According to r²SCAN, an O atom (neighbours Ga at 1.86 Å (which has 4 O), Zn at 1.95 Å (4 O), Zn at 1.97 Å (4 O), Zn at 2.20 Å (4 O)) in amorphous oxide of Ga and Zn in the atomic ratio 1:2 (defect-free, quenched sample 2) (remark: not checked against measurements; a learned potential made the glass) has an initial-state ΔBE(O 1s) vs. the O mean in the defect-free film of 0.35 eV.
At the transition-state theory on r2SCAN+rVV10 level, the Mo monomer on W(110) with a quarter of the first-layer atoms replaced by Mg (remark: not checked against measurements; the added element's arrangement is assumed; the prefactor is assumed, and may be tenfold off) shows an atomic exchange rate per path, adatom with surface atom, at 25 °C of 1.3e-26 s⁻¹, an atomic exchange rate per path, adatom with surface atom, at 100 °C of 9.5e-19 s⁻¹, an atomic exchange rate per path, adatom with surface atom, at 250 °C of 8.5e-10 s⁻¹ and an atomic exchange rate per path, adatom with surface atom, at 400 °C of 7.9e-05 s⁻¹.
At the HISS level, an interstitial O2 molecule in amorphous In-Ga-Zn oxide (In:Ga:Zn = 5:1:3) (remark: a learned potential made the glass; not checked against measurements, and a related check on crystals missed; the sites that gave a value needn't be typical) shows a s.d. of the 0/-2 charge transition level (CTL) among sites beside voids of 0.38 eV.
At the r²SCAN level, the Ir_i defect in alpha-quartz O2Si (net spin 0 μB at charge -1 and 1 μB at charge -2, in a metastable form at charge -1) (remark: such values missed their lab check) shows a lattice relaxation energy in charge state -1, starting from the relaxed structure of charge state -2 of 1.26 eV, a HR factor, q = -1, starting at the q = -2 geometry of 49, an effective phonon frequency ħΩ for charge state -1 in the -1/-2 configuration coordinate diagram of 20 meV, a lattice relaxation energy in charge state -2, starting from the relaxed structure of charge state -1 of 1.47 eV, a HR factor, q = -2, starting at the q = -1 geometry of 56 and an effective phonon frequency ħΩ for charge state -2 in the -1/-2 configuration coordinate diagram of 21 meV.
According to PBEsol (partly with r2SCAN force constants) + T-matrix and Boltzmann transport, Bi on C's site in C (Fd-3m) (charge +1, no free-carrier scattering) (remark: the same calculation in r2SCAN missed its lab check on dopants that give free carriers; from a small supercell, whose images affect the defect strongly) has a κL at 300 K with 1 × 10¹⁷ defects/cm³ of 2280 W/m·K, a κ_lat(300 K) at a defect concentration of 1×10¹⁸ cm⁻³ of 2090 W/m·K, a lattice thermal conductivity κl (300 K, 1e19 defects/cm³) of 1380 W/m·K and a lattice contribution to the thermal conductivity at 300 K with 1 × 10²⁰ defects per cm³ of 412 W/m·K.
At the transition-state theory with Eckart tunneling on PBE0-D3(BJ)//ωB97X-D3(BJ) level, the ligand-exchange pathway from WCl5 + Si2H6 to WHCl4 + SiH3SiH2Cl in the gas phase (remark: not checked against measurements; strong spin-orbit coupling is left out) shows a log10 k_HPL at 100 °C (k in cm³/molecule/s) of -21.3, a log10 k_HPL at 200 °C (k in cm³/molecule/s) of -19.8, a log10 k_HPL at 300 °C (k in cm³/molecule/s) of -18.9 and a log10 k_HPL at 400 °C (k in cm³/molecule/s) of -18.2.
According to B2GP-PLYP-D3(BJ)//ωB97X-D3(BJ), the gas-phase dissociative ionization e⁻ + SiF(OMe) → Si(OMe)⁺ + F + 2 e⁻ (remark: not checked against measurements) has a minimum energy thermochemically required for the reaction at 0 K of 12.61 eV.
At the r²SCAN level, V_Si near the fully strained Si0.5Ge0.5/Si(001) heterointerface (2.1 Å into the Si0.5Ge0.5 from interface 1, at a site bonded to 2 Ge + 2 Si) (remark: one site in one model; shallow levels aren't counted; a nearby site is lower; a lower state of another sort isn't counted) shows a charge state with minimum formation energy at the Si0.5Ge0.5 VBM of 0.00 e and a favored charge state under n-type-limit conditions, EF = EC of Si0.5Ge0.5 of -2 e.
According to r2SCAN+rVV10 with HSE06 band edges + a hydrogenic model with r2SCAN's band mass, the S_As defect in AlAs4In3 (#215) (an ordered alloy, in the growth that favours it most, with chemical potentials relative to the elements of -1.77 eV for S and -0.72 eV for As) (remark: not checked against measurements) has a defect formation energy ΔHD,q (q = 0, EF = EV) of 0.79 eV.
At the ωB97M-V//r2SCAN+rVV10 level, butanethiol adsorbed on (110) face of silicon in which every outermost atom carries one hydrogen atom (1.25 nm² cell) (remark: not checked against measurements) shows an energy of molecular adsorption, with negative values meaning bound of -0.47 eV.
At the rev-vdW-DF2 level, Ni(CH2CHCH2) on Al/Ni-terminated NiAl(110) shows a net Bader charge of the adsorbate of -0.60 e, a work function shift on adsorption at 1 adsorbate per 0.94 nm² of -0.45 eV and a highest harmonic wavenumber of the adsorbate of 3113 cm-1.
According to ωB97M-V//ωB97X-D3(BJ), Pd(PF3)⁻(g) → Pd(g) + PF3⁻(g) (remark: not checked against measurements; unsure, as CCSD(T) disagrees) has a ΔE_diss(0 K) of 2.58 eV.
At the HISS level, self-trapped holes (a peroxide at charge +2) in amorphous In-Ga oxide (In:Ga = 1:1) (Fermi level at the conduction band minimum, against the perfect film) (remark: a learned potential made the glass; not checked against measurements, and a related check on crystals missed) shows a standard deviation over sites at the top of the valence band of the formation energy (charge +2) of 0.57 eV.
According to harmonic transition-state theory on rev-vdW-DF2, the reaction Mo((CH3)3CN)(N(CH3)2)* → Mo((CH3)3CN)* + N(CH3)2* on Mo(110) (remark: this method missed its lab check on barriers) has a log10 k_fwd (s⁻¹) at 200 °C of 5.9, a log10 k_fwd (s⁻¹) at 300 °C of 7.2 and a log10 k_fwd (s⁻¹) at 400 °C of 8.1.
According to PBE0-D3(BJ)//ωB97X-D3(BJ), the gas-phase dissociative electron attachment e⁻ + V(NMe2)4 → V(NMe2)3⁻ + NMe2 (remark: not checked against measurements) has a minimum energy thermochemically required for the reaction at 0 K of 2.31 eV.
At the harmonic transition-state theory on optB88-vdW//rev-vdW-DF2 level, the reaction Ti(N(CH3)2)4* → Ti(N(CH3)2)3* + N(CH3)2* on Si-terminated C54-TiSi2(111) precovered with 8.8 Si per nm² (1.82 nm² cell) (remark: the same calculation in rev-vdW-DF2 missed its lab check on clean surfaces' barriers; the surface itself rearranges; the barrier may be far too high, as the path may not begin at the reactant's lowest pose; the search may have missed a lower arrangement of the layer; DFT didn't follow the whole path) shows a log10 kb (s⁻¹ per site, unit coverages) at 300 °C of 4.6.
At the PBE0-D3(BJ) level, the gas-phase reaction Ge(NiPr2)4 → GeH(NiPr2)3 + iPrN=CMe2 (remark: not checked against measurements) shows a ΔrH(298 K) of 12.9 kJ/mol and an entropy of reaction, ΔS_rxn (T = 298 K, P = 1 bar) of 249 J/(mol K).
At the r2SCAN ΔSCF on r2SCAN+rVV10 geometries level, a C atom (in C2H6Ga; bonded to 3 H and Ga; one of 2 alike) of reacted GaMe3 (split into C2H6Ga (on O) and CH3 (on Ga)) on amorphous InGaZnO4 with 6.9 OH per nm² (coverage 0.86 per nm²) (remark: not checked against measurements; one small patch, and a learned potential made the glass; the surface is metastable, as it has a lower form; other products may be lower) shows a ΔEB(C 1s) relative to gas-phase TMGa (C bound to 3 H and Ga) of -1.01 eV, an initial-state part of the C 1s shift (relative to C bonded to 3 H and Ga in gaseous GaMe3) of -0.05 eV and a final-state (screening) part of the C 1s shift (relative to C bonded to 3 H and Ga in gaseous GaMe3) of -0.96 eV.
According to optB88-vdW//rev-vdW-DF2, the reaction Ru(Me-amd)(CO)* → Ru(CO)* + Me-amd* on Ru(10-15) (Me-amd: N,N'-dimethylacetamidinate) (remark: this method puts whole depositions too far uphill) has an energy change of the surface reaction, each species adsorbed on its own of -0.25 eV.
At the r2SCAN+rVV10 level, tetragonal (P42/nmc) HfO2 with Gd on 6.25% of the cation sites and compensating vacancies on 1.56% of the O sites (clamped to the polar phase's (111) plane at -1% biaxial strain, in its own lowest orientation, one quasi-random Hf30Gd2O63 cell) (remark: the tetragonal cell is distorted, and is tetragonal only on average) shows a cell volume per cation of 33.38 Å^3 and a mean of the two in-plane normal stresses (positive in tension) of -0.7 GPa.
According to r²SCAN, interstitial O in amorphous In-Ga-O with an In/Ga atomic ratio of 1/2 (at a site where it rests at charge 0 as a peroxide ion, with O bonded to Ga at 1.91 Å, Ga at 1.94 Å, and O bonded to Ga at 1.99 Å, Ga at 2.03 Å, Fermi level at the conduction band minimum, against ½O2) (remark: a learned potential made the glass; not checked against measurements, and a related check on crystals missed; one site in one model) has an E_f (q = 0) of 0.88 eV and an E_f (q = -2) of -0.82 eV.
According to PBEsol + Landauer transport, Co segregated at the fcc Cu Σ5 (210)[001] symmetric tilt GB (substituting for Cu, 1.17 solute atoms per nm²) (remark: the same calculation in r2SCAN missed its lab check on pure metals' clean boundaries; the solute hardly binds there; the solute's site lies off the boundary plane; the functionals differ widely on the added resistance; what a magnetic solute adds depends strongly on the functional; may not be converged) has a solute-induced increase in specific grain boundary resistance of 0.115 fΩ m², an ASR (area-specific resistance) of 0.255 fΩ m², a mean electron reflectivity of 22.8 % and a Landauer conductance per unit area of 0.8950 ×10¹⁵ S/m².
According to scalar-relativistic r2SCAN, an isolated neutral Be–Ne atom pair (lowest electronic state found) has an energy of the HOMO with the atoms 1.2 Å apart of -4.45 eV, an energy of the HOMO with the atoms 1.3 Å apart of -4.48 eV, an energy of the HOMO with the atoms 1.4 Å apart of -4.54 eV, an energy of the HOMO with the atoms 1.5 Å apart of -4.62 eV, an energy of the HOMO with the atoms 1.6 Å apart of -4.72 eV and an energy of the HOMO with the atoms 1.8 Å apart of -4.93 eV.
According to DD-PBE0 on HSE06 geometries, Ge on N's site in beta-Si3N4 (P63/m) (charge -2, spin 1/2, on the N site with 3 Si at a mean 1.74 Å, about Cs symmetry, nucleus: Si with 4 N at 1.67 to 1.74 Å, 3.05 Å from the atom with the most spin, mean of 2 alike) (remark: this charge is never the stable one) has a spin-up minus spin-down electron count in the atom's Voronoi cell of 0.032 electrons.